First-principles data

## R-3m MgCN2(01-12) on P21/c HfO2(10-1)
r2SCAN+rVV10 with HSE06 band edges results
valence-band edge of MgCN2 above that of HfO2: 0.674 eV
conduction-band edge of MgCN2 above that of HfO2: 0.0352 eV

## GeSb2Te4(0001) with a cubic ZnS(110) overlayer
r2SCAN+rVV10 with HSE06 band edges results
valence-band edge of ZnS above that of GeSb2Te4: -1.88 eV
conduction-band edge of ZnS above that of GeSb2Te4: 1.30 eV

## CaCN2(11-20) with a SrS(100) overlayer
r2SCAN+rVV10 with HSE06 band edges results
valence-band edge of SrS above that of CaCN2: 0.723 eV
conduction-band edge of SrS above that of CaCN2: -0.714 eV

## KDyS2(10-14) with a LiF(100) overlayer
r2SCAN+rVV10 with HSE06 band edges results
remark: 4f levels left out
valence-band edge of LiF above that of KDyS2: -4.73 eV
conduction-band edge of LiF above that of KDyS2: 3.96 eV

## Fm-3m Li2Se(111) on R-3m RbTbSe2(0001)
r2SCAN+rVV10 with HSE06 band edges results
remark: 4f levels left out
valence-band edge of Li2Se above that of RbTbSe2: -1.34 eV
conduction-band edge of Li2Se above that of RbTbSe2: -0.203 eV

## Fm-3m MgO(100) on P-3m1 Ba3MgNb2O9(01-11)
r2SCAN+rVV10 with HSE06 band edges results
valence-band edge of MgO above that of Ba3MgNb2O9: 0.560 eV
conduction-band edge of MgO above that of Ba3MgNb2O9: 2.99 eV

## InSe(0001) [P-6m2] with a SrF2(111) overlayer
r2SCAN+rVV10 with HSE06 band edges results
valence-band edge of SrF2 above that of InSe: -3.88 eV
conduction-band edge of SrF2 above that of InSe: 4.09 eV

## F-43m CdSe(110) on P63/mmc MoSe2(0001), fit 2
r2SCAN+rVV10 with HSE06 band edges results
valence-band edge of CdSe above that of MoSe2: -0.671 eV
conduction-band edge of CdSe above that of MoSe2: -0.682 eV

## Sb2Te2Se(0001) with a SnS2(0001) overlayer
r2SCAN+rVV10 with HSE06 band edges results
valence-band edge of SnS2 above that of Sb2Te2Se: -2.16 eV
conduction-band edge of SnS2 above that of Sb2Te2Se: -0.0836 eV

## P63/mmc WS2(0001) on C2/c Nb2O5(100)
r2SCAN+rVV10 with HSE06 band edges results
valence-band edge of WS2 above that of Nb2O5: 2.97 eV
conduction-band edge of WS2 above that of Nb2O5: 0.369 eV

## CdTe(110) with an AgI(110) overlayer
r2SCAN+rVV10 with HSE06 band edges results
valence-band edge of AgI above that of CdTe: -0.337 eV
conduction-band edge of AgI above that of CdTe: 0.647 eV

## CdCN2(01-12) with a LiOH(001) overlayer
r2SCAN+rVV10 with HSE06 band edges results
valence-band edge of LiOH above that of CdCN2: -1.88 eV
conduction-band edge of LiOH above that of CdCN2: 0.714 eV